Simulation summary

* Mn4CoBi2 [I4/mcm]: GGA-PBE formation energy 0.22 eV per atom
* ordered Si0.5Ge0.5 [Imm2], -1.5% biaxial strain in the (100) plane: PET-OMAD-S (machine-learned potential) energy relative to the unstrained cell 4.943 meV/atom, mean in-plane stress, positive in tension -2.446 GPa